Task: estimate the HSE06 result for Ge_W in free-standing monolayer 2H-WS2 (remark: such sites, shapes and spins missed their lab check).
Answer: Bader charge of the Ge atom (charge -1) 1.39 e, net spin moment (charge -2) 0.0 μB, distance from the Ge atom to its nearest neighbour, S (charge -2) 2.40 Å and Bader charge of the Ge atom (charge -2) 1.42 e